Computed values

[r2SCAN meta-GGA] Hf2SiSe2 [R-3m]: density = 7.78 g/cm³, cohesive energy (E_coh) = 5.63 eV atom⁻¹, DOS at EF = 0.215 per eV per atom
[r2SCAN meta-GGA] barium magnesium oxide BaMg2O3 [Immm], point defect He_i: binding energy of an extra helium atom to the host lattice = -1.50 eV, change in cell volume induced by one extra helium atom = 4.8 Å^3, change in total magnetic moment of the cell on adding one He atom = 0.00 Bohr magnetons
[HSE06 hybrid DFT] Li2Mg3BeIn2Te8 [P1]: theoretical lowest direct bandgap = 2.68 eV, bandgap calculated with spin–orbit coupling (SOC) = 2.24 eV
[the study of doping limits (r²SCAN, against HSE06's band edges)] rubidium bismuth oxide RbBiO3 [R-3]: p-type dopability limit above the valence band edge = 1.84 eV, n-type pinning energy below the CBM = -1.26 eV
[HSE06 hybrid DFT] PbWO4 [P21/m]: E_f = -1.9 eV atom⁻¹ [lab value: PbWO4 (tetragonal, I41/a): formation enthalpy -1121.3 kJ/mol (298 K)]
[r2SCAN meta-GGA] Sr3MgSi2O8 [C2/c], (310)-oriented surface: γ_surf = 1.1 J/m^2
[r²SCAN+rVV10, with faces that a learned potential relaxed and DFT didn't] Ba5Ti4O11(O2)2 [C2/m]: energy of formation of a 5 nm nanocrystal based on surface slabs optimised with an ML potential instead of DFT = -3.031 eV atom⁻¹
[HSE06 hybrid DFT] ordered In0.5Al0.5BO3 [R-3]: theoretical VBM–CBM gap = 6.0 eV
[r2SCAN meta-GGA] TaW2Mo2 intermetallic [I4/mmm], (107)-oriented surface: work function Φ = 4.4 eV
[HSE06 hybrid DFT] La2AlO3N [I4mm]: theoretical lowest direct bandgap = 2.20 eV, bandgap calculated with spin–orbit coupling (SOC) = 2.13 eV
[r2SCAN meta-GGA] Ni4TiGeRe4Te2O28 [P312]: net magnetization = 0.0 Bohr magnetons per atom
[r2SCAN meta-GGA] manganese cobalt silicide MnCo2Si3 [Cmmm], (131)-oriented surface: work function Φ = 4.8 eV
[r2SCAN meta-GGA] OsC2O2I2 [Pbca]: net magnetization = 0.0 Bohr magnetons per atom
[the study of adsorption in HSE06 (starting from r²SCAN's structures)] strontium beryllium oxide SrBe4O5 [C2], (001)-oriented surface: E_ads(F) from HSE06 = 1.94 eV
[r2SCAN meta-GGA] LaZr4(CN2)2N5 [R3m]: K0 = 159 GPa
[HSE06 hybrid DFT] In3BO6 [Pnma]: theoretical lowest direct bandgap = 3.35 eV, bandgap calculated with spin–orbit coupling (SOC) = 3.20 eV
[r²SCAN+rVV10] strontium cadmium chloride Sr4CdCl10 [I4/m]: E_f = -2.6 eV atom⁻¹
[r²SCAN+rVV10] IrPS [P213]: theoretical lowest direct bandgap = 2.62 eV
[r2SCAN meta-GGA] NdBe2BN3H [P-62c], (0001)-oriented surface (remark: 4f levels left out): ionization potential (IP) = 2.8 eV
[HSE06 hybrid DFT] alpha-Gd2Mo3O12: theoretical VBM–CBM gap = 5.0 eV
[HSE06 hybrid DFT] CuInSiS4 [I-4]: theoretical VBM–CBM gap = 2.9 eV
[r²SCAN+U] bismuth iron oxide BiFeO4 [Cmmm]: density = 7.53 g/cm³, signed distance to the hull of all other phases (positive above) = 42 meV per atom
[the study of a defect (r²SCAN, against HSE06's band edges)] calcite CaCO3 [R-3c], point defect H_i: ΔHf of the defect at EF = E_VBM + Eg/2 in its most favorable growth limit = 1.74 eV
[r2SCAN meta-GGA] Sc2Co2In intermetallic [P4/mbm]: density = 6.17 g/cm³, signed distance to the hull of all other phases (positive above) = 97 meV per atom, cohesive energy (E_coh) = 4.28 eV atom⁻¹, DOS at EF = 0.78 per eV per atom
[r2SCAN meta-GGA] β-pyrochlore CsW2O6: maximum local magnetic moment = 0.23 Bohr magnetons, Js = 0.08 T, energetic preference for ferromagnetism over the lowest-lying alternative ordering = 11 meV per magnetic atom
[the study of adsorption in HSE06 (starting from r²SCAN's structures)] NiOsIr [Imm2], (110) surface: E_ads(N) from HSE06 = -0.67 eV, E_ads(O) from HSE06 = 0.23 eV, E_ads(N) − E_ads(O) (HSE06) = -0.90 eV
[r2SCAN meta-GGA] potassium lithium titanium boride KLi6Ti8B24 [P6/mmm]: G = 75 GPa, Young's modulus (Y) = 175 GPa
[r2SCAN meta-GGA] Mo35C4 [I4/mmm], (001) surface: work function Φ = 4.2 eV
[r2SCAN meta-GGA] hafnium indium nitride Hf8In4N5 [R-3m]: volume per atom = 16 Å^3/atom
[r2SCAN meta-GGA] Pd3AgSn4 intermetallic [P63/mmc]: density = 9.00 g/cm³, signed distance to the hull of all other phases (positive above) = 42 meV per atom, cohesive energy (E_coh) = 3.86 eV atom⁻¹, DOS at EF = 0.41 per eV per atom
[r2SCAN meta-GGA] lead platinum telluride PbPtTe [P213]: K0 = 91 GPa
[r2SCAN meta-GGA] NaSn2I3Br2 [Cmcm]: electronic dielectric permittivity εel (r2SCAN meta-GGA) = 5.79